Compound  Symmetry  System  measured  Theory  Remark  Result
diamond cubic Si  Fd-3m  interstitial Ge, net spin 1 μB at charge +1 and 0 μB at charge 0, in a metastable form at charge 0  -  DFT-HSE06  one charge is never the lowest (negative U)  charge-state transition level (+1/0) referenced to the VBM 0.86 eV; charge-state transition level (+1/0) under the CBM 0.28 eV
t-ZrO2  -  interstitial Ag (Ag_i)  -  G0W0 from r2SCAN + r2SCAN relaxation energies  a lower state may be missing; less sure for a partly filled d or f shell; a charge may not be stable; the host's gap may be too narrow; not converged with the cell's size; not checked against measurements  charge-state transition level (+3/+2) referenced to the VBM 1.30 eV; charge-state transition level (+2/+1) referenced to the VBM 1.25 eV
4H-SiC  -  interstitial H (H_i), total magnetization (μB): 0 for q = +1, 1 for q = 0  -  DD-r2SCAN  one charge is never the lowest (negative U)  charge-state transition level (+1/0) referenced to the VBM 2.45 eV; charge-state transition level (+1/0) under the CBM 1.05 eV
wurtzite GaN  P63mc  Mn on Ga's site  GaN (P63mc): defect level above the valence band 1.8 eV (for Mn, acceptor ionization energy), defect level below the conduction band 1.9 eV (film, for Mn, acceptor, optical absorption threshold)  r2SCAN with HSE06 band edges  less sure for a partly filled d or f shell; the host's gap may be too narrow; this method missed its lab check  charge-state transition level (+2/+1) referenced to the VBM 0.92 eV; charge-state transition level (+2/+1) under the CBM 2.29 eV; charge-state transition level (+1/0) referenced to the VBM 1.36 eV; charge-state transition level (+1/0) under the CBM 1.85 eV; charge-state transition level (0/-1) referenced to the VBM 1.96 eV; charge-state transition level (0/-1) under the CBM 1.26 eV